Computed values

formula & symmetry & functional & E$_f$ [eV per atom] \\
\hline
Hg2AuAlSe4 & I-42m & r2SCAN+rVV10 & -0.4 \\